FeCo5Ni2 (space group I4/mmm) was studied in WC, where its D(E) averaged from about 0.2 eV below to about 0.2 eV above E_F equals 1.168 states/eV per atom, its degree of spin polarisation around E_F equals -74.24 % and its largest single-site spin moment (m_max) equals 2.585 Bohr magnetons.

Sc2ZrIn (space group I4/mmm) was studied in DFT-LDA, where its D(E) averaged from about 0.2 eV below to about 0.2 eV above E_F equals 1.345 states/eV per atom and its avg. Fermi velocity v_F equals 2.203 10⁵ m/s.

Within DFT (PBEsol), Fr3YLu2S6 (space group C2/m) (remark: doubtful) is found to have an electron effective mass of 0.42 m0.

A Te substitutional on S (site 2 of 2) in YPS (space group Pnma) (sublattice concentration 1/16) was studied in DD-r²SCANH, where its theoretical largest gap near E_F equals 0.878 eV and its theoretical HOMO-LUMO gap equals 0.878 eV.